First-principles data

Task: estimate the PBEsol result for LiNbO3 (C2/m).
Answer: lattice parameter along the a axis 5.022 Å, b 9.615 Å and c 5.036 Å

Task: estimate the PBEsol result for B2 YRh.
Answer: lattice parameter along the a axis 3.382 Å, density ρ 8.237 g/cm3, average nearest-neighbor distance 2.929 Å and minimum interatomic distance 2.929 Å
Experimentally, it has a = 3.41 Å (CsCl type, 298 K).

Task: estimate the PBEsol result for the neutral V_Nb defect in A15 Nb3Ge (cell size N_atoms = 32).
Answer: average outward displacement of the defect's nearest neighbors 0.002 Å and largest host-atom relaxation distance 0.197 Å

Task: estimate the PBE result for the zinc-blende CdTe (110) surface (9.1 Å thin film).
Answer: ionisation energy 5.32 eV
Experiment gives it an ionisation energy of 5.78 eV ((110) face, photothreshold).

Q: What does PET-OMAD-S (machine-learned potential) give for In3Ga2P4As (R3m)?
A: The bulk modulus B is 66 GPa.

Q: What does LDA give for O substituting for N (next to 4 Al) in InAl2N3 (Cmc21) (16.7% O)?
A: The calculated largest gap near E_F is 1.080 eV and the calculated energy gap between occupied and unoccupied states is 0.000 eV.

Q: What does LDA give for an isolated sheet of Hf3ZrSe7Te (Cm) (thickness of 2 layers) (remark: doubtful)?
A: The workfunction is 5.38 eV.

Task: estimate the HSE06@PBE result for the alpha-quartz GeO2 (0001) surface (9.5 Å thin film).
Answer: EA 4.18 eV

Task: estimate the PBEsol result for CaMgTi4O8 (Amm2) (remark: doubtful: it includes the strain energy of another functional's geometry).
Answer: ΔH_f -3.00 eV atom⁻¹

Task: estimate the r2SCAN result for the neutral V_H defect in Mn2NH (R-3m) (cell size N_atoms = 28).
Answer: density of states within about 0.4 eV of the Fermi energy 0.498 states/eV per atom, spin polarisation near the Fermi level 5.88 %, cell spin magnetic moment 40.24 μB and largest on-site spin moment 2.726 μB

Task: estimate the PBE result for the L12 PdNi3 (111) surface (8.4 Å thin film).
Answer: average nearest-neighbor distance 2.525 Å, vertical distance between the film's topmost and bottommost nuclei 6.440 Å and minimum interatomic distance 2.509 Å

Task: estimate the PBE result for ScBi3O4Se2 (Amm2).
Answer: m_e* 0.52 m₀